First-principles data

Al4Sb3As [P-43m], interstitial Ni, an ordered alloy by r2SCAN+rVV10 with HSE06 band edges (remark: a lower state may be missing; a charge may not be stable) → E_ZPL (electron capture, initial charge +1) 1.14 eV, relaxation energy E_rel (electron capture, initial charge +1) 0.67 eV, full width at half maximum of the emission band at 300 K for electron capture at charge +1 0.44 eV
cubic Zn4SeS3 [P-43m], As in an interstitial position, an ordered alloy by DD-RSH-CAM (remark: a lower state may be missing; this method missed its lab check on levels) → E_ZPL (electron capture, initial charge +1) 1.85 eV, relaxation energy E_rel (electron capture, initial charge +1) 1.80 eV
sellaite (magnesium fluoride), Pt in an interstitial position by r2SCAN with HSE06 band edges (remark: a lower state may be missing) → zero-phonon line for hole capture in charge state 0 5.10 eV, relaxation energy for hole capture in charge state 0 2.13 eV, average vibrational quantum for hole capture by a center of charge 0 42 meV, classical energy barrier for hole capture by multiphonon emission at charge 0 1.03 eV, spectral width of the emission at T = 300 K (h⁺ capture, initial q = 0) 0.86 eV
tetragonal MgZnSe2 [P-4m2], Sn dopant on a Mg site, an ordered alloy by r2SCAN+rVV10 with HSE06 band edges → E_ZPL (electron capture, initial charge +2) 1.57 eV, relaxation energy E_rel (electron capture, initial charge +2) 0.54 eV, mean phonon energy of the q → q − 1 electron-capture transition with q = +2 24 meV, lower-bound Huang-Rhys factor for capture of an electron by the defect with charge +2 22.5, classical nonradiative multiphonon (NMP) barrier for electron capture in charge state +2 0.50 eV, full width at half maximum of the emission band at 300 K for electron capture at charge +2 0.41 eV